Ti2CaSrO6 (Imm2, #44)
functional: r2SCAN+D3(BJ)
remark: doubtful: the cell and its end members may not have kept one structure
CaTiO3–SrTiO3 mixing energy (Imma endmembers as reference): 10.25 meV per atom